Simulation summary

Calculations on Hf2GaN [R-3m] with DFT (PBEsol) yield a cell volume per atom of 15 Å³ per atom.
Calculations on ZrTi₂Ni₄Si₄ [Immm] with PET-OMat-S (machine-learned potential) yield a cell volume per atom of 13 Å³ per atom.
Calculations on Pt₄CuAg₃Bi₈ [P-3m1] with SOGGA yield a cell volume per atom of 23 Å³ per atom.
With HSE06+D3, we obtain for SrCaI4 [P2/m] a cell volume per atom of 45 Å³ per atom.
Calculations on Ge₅S₂Se₂Te [Cm] with rev-vdW-DF2 yield a cell volume per atom of 24 Å³ per atom.
With DFT (r2SCAN), we obtain for ZrTi₂N₄ [Cmcm] a cell volume per atom of 10 Å³ per atom.
With HSEsol, we obtain for Hf₃Zr₃Fe₈In₂ [Cm] a cell volume per atom of 15 Å³ per atom.
Calculations on Ti₄AlSb [C2/m] with MACE-MPA-0 (machine-learned potential) yield a cell volume per atom of 17 Å³ per atom.
Calculations on MgNi₂Al [Fm-3m] with DFT (r2SCAN) yield a cell volume per atom of 13 Å³ per atom.
With DFT (PBEsol), we obtain for Sr₃Zn₃Si₂Ge [R32] a cell volume per atom of 23 Å³ per atom.
Calculations on Sr₂ScTiO₆ [Fm-3m] with MACE-MPA-0 (machine-learned potential) yield a cell volume per atom of 13 Å³ per atom.
With DFT (r2SCAN), we obtain for Mg₈Cu₅AuGe₂ [C2/m] a cell volume per atom of 16 Å³ per atom.
With DFT (PBEsol), we obtain for NaCuS [Cmcm] a cell volume per atom of 18 Å³ per atom.
Calculations on Sn₃Si₆C [Imm2] with DFT (r2SCAN) yield a cell volume per atom of 22 Å³ per atom.
Calculations on Cu₂HgIn₂S₅ [Cm] with DFT (r2SCAN) yield a cell volume per atom of 22 Å³ per atom.
Calculations on InAg₆Ga [P4/mmm] with DFT (PBEsol) yield a cell volume per atom of 17 Å³ per atom.
Calculations on Ti3Pt2PdZn2Al [Amm2] with DFT (PBEsol) yield a cell volume per atom of 15 Å³ per atom.
With DFT (PBEsol), we obtain for CdSnWO₆ [P4₂nm] a cell volume per atom of 12 Å³ per atom.
Calculations on B20 cobalt monogermanide [P2₁3] with DFT (r2SCAN) yield a cell volume per atom of 12 Å³ per atom.
Calculations on FeCo₂Pt₃ [Cm] with EAM (force field) (remark: doubtful) yield a cell volume per atom of 13 Å³ per atom.
With DFT (r2SCAN), we obtain for MgY2Cd4 [C2/m] a cell volume per atom of 24 Å³ per atom.
Calculations on Ge3O4 [Pbam] with MACE-MPA-0 (machine-learned potential) (remark: doubtful: it relaxed to a cell whose proportions differ from the given one's by over 8%) yield a cell volume per atom of 14 Å³ per atom.
Calculations on ZnGeTe [P3m1] with DFT (PBEsol) yield a cell volume per atom of 22 Å³ per atom.
With DFT (PBEsol), we obtain for MnAu₂Ag₆ [C2/m] a cell volume per atom of 16 Å³ per atom.
With Stillinger-Weber (force field), we obtain for CdZn4Se4Te [R3m] a cell volume per atom of 25 Å³ per atom.
Calculations on Rb3Cd2Cl7 [I4/mmm] with DFT-LDA yield a cell volume per atom of 28 Å³ per atom.
Calculations on Ta₆Ru₅Rh [C2/m] with DFT (PBEsol) yield a cell volume per atom of 16 Å³ per atom.
With DFT (r2SCAN), we obtain for ScHfIrCu [F-43m] a cell volume per atom of 17 Å³ per atom.
Calculations on Nb₂MoWPt₂Al₁₀ [Fmm2] with DFT (r2SCAN) yield a cell volume per atom of 15 Å³ per atom.
Calculations on CaCoGa₄ [Pmma] with SevenNet-l3i5 (machine-learned potential) yield a cell volume per atom of 18 Å³ per atom.
With DFT (PBEsol), we obtain for Ba₆Sr₈Ni [R-3] a cell volume per atom of 52 Å³ per atom.
With hybrid DFT (HSE06), we obtain for Al3AsSb2 [P63mc] a cell volume per atom of 27 Å³ per atom.